DFT results

1. K3Os2P3 in P21/m: r²SCAN product of resistivity and electron mean free path along the least favourable axis 301 ×10⁻¹⁶ Ω m²